First-principles data

* tetragonal Cs2ClBr (space group P4mm), biaxial ε_∥ = -1%, (001) plane: PET-OMAD-S (machine-learned potential) energy difference ΔE with respect to the unstrained lattice 0.843 meV atom⁻¹, average in-plane stress (tensile positive) -0.381 GPa
* cubic MoSn (space group P213): r2SCAN density 9.612 g/cm³, ⟨d_NN⟩ 2.680 Å, unit-cell parameter a 5.294 Å, mean distance between the tin site and the 13 closest atoms 3.038 Å